Computed values

When monoclinic SiSSe in P21/c (-2% uniaxial strain along [001]) is calculated with rev-vdW-DF2, the median energy of the optical transitions is 5.927 eV, the energy relative to the unstrained cell is 1.481 meV/atom and the uniaxial stress, positive in tension is -0.872 GPa. When trigonal HfSn4S4Se6 in P3m1 (+2% biaxial strain in the (0001) plane) is calculated with rev-vdW-DF2, the median energy of the optical transitions is 3.515 eV, the energy relative to the unstrained cell is 7.334 meV/atom and the mean in-plane stress, positive in tension is 2.330 GPa. We ran MVS on Rb2Na2Cu2SbP in Pm and found that its median energy of the optical transitions is 3.969 eV. When RhBiSe in P213 is calculated with GGA-PBEsol, the median energy of the optical transitions is 1.768 eV. When InBiSb2S3Te3 in Cm (Cm order with 100% unlike pairs) is calculated with PBE0, the median energy of the optical transitions is 3.364 eV. When Mg3SnSi2O8 in C2/m is calculated with BEEF-vdW, the median energy of the optical transitions is 8.430 eV. We ran HSE06+BSE on orthorhombic InWN3 in Pmc21 (+3% biaxial strain in the (001) plane, other dimensions held) and found that its median energy of the optical transitions is 4.306 eV. We ran r²SCAN on tetragonal HfTiGe2O8 in I-4 (-1.6% biaxial strain in the (001) plane) and found that its median energy of the optical transitions is 8.227 eV, its energy relative to the unstrained cell is 8.692 meV/atom and its mean in-plane stress, positive in tension is -8.615 GPa. When orthorhombic In2AlBN4 in Amm2 is calculated with r²SCAN, the median energy of the optical transitions is 6.367 eV. When CdHfF6 in P4/mmm (P4/mmm order with 33% unlike pairs) is calculated with mTASK, the median energy of the optical transitions is 14.99 eV. When AgH2OCl in Pmma (+1% biaxial strain in the (001) plane) is calculated with GGA-PBEsol, the median energy of the optical transitions is 8.148 eV, the energy relative to the unstrained cell is 0.168 meV/atom and the mean in-plane stress, positive in tension is 0.317 GPa. When silicon-I is calculated with AM05, the median energy of the optical transitions is 3.735 eV and the energy relative to the P43212 structure is -123.2 meV/atom. When TaCoSi in F-43m is calculated with r²SCAN, the median energy of the optical transitions is 3.461 eV. We ran r²SCAN on monoclinic SrN6 in P21/m (+1.5% uniaxial strain along [100], other dimensions held) and found that its median energy of the optical transitions is 6.165 eV, its energy relative to the unstrained cell is 0.518 meV/atom and its uniaxial stress, positive in tension is 1.240 GPa. We ran Hartree-Fock on Sb2SeO6 in Ccce and found that its median energy of the optical transitions is 14.45 eV. When CaTiO3 in P4/mbm is calculated with HSE06+BSE, the median energy of the optical transitions is 6.064 eV.